r2SCAN gives a palladium interstitial defect in cubic scandium(III) oxide (space group Ia-3, #206) a distance from the Pd atom to its nearest neighbour, O (charge +4) of 2.02 Å, a distance from the Pd atom to its nearest neighbour, O (charge +1) of 2.17 Å and a distance from the Pd atom to its nearest neighbour, O (charge 0) of 2.16 Å.